At the transition-state theory on rev-vdW-DF2//r2SCAN+rVV10 level, bis(N,N'-diisopropylacetamidinato)manganese adsorbed on a full inhibitor layer of (dimethylamino)trimethylsilane (bound by SiMe3(NMe2) + H* → SiC3H9* + C2H7N; 2.8 per nm²) on a-SiO2 (4.1 OH/nm²) (1.45 nm² supercell, gas pressure 10 Pa) (remark: not checked against measurements; one patch of a glass that a learned potential made; the slab has a lower form; with estimated vibrations) shows a log10 θ_eq of the intact molecule at 250 °C, neglecting reactions of -9.6.
At the transition-state theory on rev-vdW-DF2//r2SCAN+rVV10 level, MoCl5 adsorbed on a full inhibitor layer of aniline (bound by aniline → C6H6N* + ½ H2; 2.4 per nm²), less one molecule per cell, on bare Ta(110) (1.23 nm² cell, gas at 10 Pa) (remark: not checked against measurements; with estimated vibrations) shows a log10 θ_eq of the intact molecule at 400 °C, neglecting reactions of 0.0.
According to transition-state theory on rev-vdW-DF2//r2SCAN+rVV10, the reaction C5H7N2* + H2 → IMe + H* at a full inhibitor layer of 1,3-dimethylimidazol-2-ylidene (bound by IMe → C5H7N2* + ½ H2; 3.4 per nm²) on clean TiN (100) facet (1.78 nm² supercell, gas pressure 10 Pa) (remark: r2SCAN+rVV10 missed its lab check on layers' densities and losses; a higher saddle may lie on the way) has an Arrhenius activation energy of the surface reaction starting from the adsorbed state at 250 °C of 0.90 eV, a log10[k(250 °C)/s⁻¹] for the adsorbed precursor state reacting of 1.6, a log10 k_r (reverse reaction, k_r in s⁻¹) at 250 °C of 7.3 and a log10 γ (γ = reaction probability per collision) at 250 °C of -13.3.
According to HSE06-D3(BJ)//r2SCAN+rVV10, the reaction Ru(chd)(CO)2* + H2 → RuH(CO)2(chd·H)* (and then RuC8H10O2 leaves to the gas) on β-Si3N4(0001) with 6.0 OH and 6.0 NH per nm², carrying the product of Ru(chd)(CO)3 → Ru(chd)(CO)2* + CO (1.50 nm² of surface per supercell) (remark: not checked against measurements; a higher saddle may lie on the way; a lower path may exist; an unconfirmed saddle; the reference surface relaxed to a lower form; the saddle may be that of another motion; the slab has a lower form) has an apparent barrier (transition state vs. separated reactants) of 0.74 eV.